Relaxed structures from a DFT study of a free-standing 1.03 nm thick (0001) film of Pd2Al3 (P-3m1); 10 atomic layers, both faces Al-terminated and cut 1.02 Å above the next Pd layer

They can include metastable forms, forms that only their symmetry keeps from distorting, and reference structures, such as a clean host or a free molecule. Many lattices were held, and may come from another functional.

A film (6 Al and 4 Pd atoms), relaxed in PBEsol:
10
Lattice="4.2184 0 0 2.1092 3.6533 0 0 0 23.8" pbc="T T F"
Al 2.109 1.218 7.645
Pd 4.218 2.436 8.513
Al 0 0 9.246
Pd 2.109 1.218 10.192
Al 4.218 2.436 11.11
Al 2.109 1.218 12.69
Pd 4.218 2.436 13.608
Al 0 0 14.554
Pd 2.109 1.218 15.287
Al 4.218 2.436 16.155

A film (6 Al and 4 Pd atoms), relaxed in r2SCAN:
10
Lattice="4.2184 0 0 2.1092 3.6533 0 0 0 23.8" pbc="T T F"
Al 2.109 1.218 7.632
Pd 4.218 2.436 8.486
Al 0 0 9.205
Pd 2.109 1.218 10.191
Al 4.218 2.436 11.106
Al 2.109 1.218 12.694
Pd 4.218 2.436 13.609
Al 0 0 14.595
Pd 2.109 1.218 15.314
Al 4.218 2.436 16.168
